First-principles data

Formula & Case & Method & Remark & Result \\
\hline
hydrogenated amorphous SiCN with 39 atomic percent hydrogen (simulated as Si₃₆N₂₂C₂₈H₅₄) & one Cl2 molecule, lowest-energy interstitial site of one cell, centre 2.8 Å from the nearest pristine host atom, shortest contact with the host Cl···N 2.21 Å & PBE0-D3(BJ) on r²SCAN+rVV10 geometries & not checked against measurements; the glass is a bond-switching model; for the intact gas, which may also react with the glass; the gas is partly an ion, which semilocal DFT favours & gas insertion energy E_ins (w.r.t. the free gas, negative for binding) -0.77 eV \\
gas-phase reaction CuI → Cu + I & - & RPBE//PBE0-D3(BJ) & not checked against measurements & 298 K enthalpy of reaction 247.6 kJ/mol \\